Simulation summary

When AsKMoO<sub>6</sub> [P-1] is calculated with r²SCAN+rVV10, the crystallographic density D<sub>x</sub> is 4.04 g/cm^3 and the energy of cohesion is 4.92 eV per atom.

When Na3LaO2(O2) [P63/mmc] is calculated with r2SCAN, the crystallographic density D<sub>x</sub> is 3.99 g/cm^3, the energy relative to competing phases is 33 meV/atom and the energy of cohesion is 4.33 eV per atom.